{"compound": "Sr₂OS", "space_group": "R3̄m, #166", "method": "r²SCAN", "V/N [Å³ per atom]": 22.0}